First-principles data

[rVV10] trigonal ordered Ga0.625Al0.375Te0.375Se0.625 in P3m1, no. 156, Ga-site In (site 4 of 5), 1 in every 15 substituted: calculated max. energy gap near E_F = 0.284 eV, calculated ε(lowest unoccupied) − ε(highest occupied) = 0.284 eV
[HLE16] trigonal Be3HgZn2Te6 in P3m1, no. 156: calculated max. energy gap near E_F = 1.401 eV, calculated ε(lowest unoccupied) − ε(highest occupied) = 1.401 eV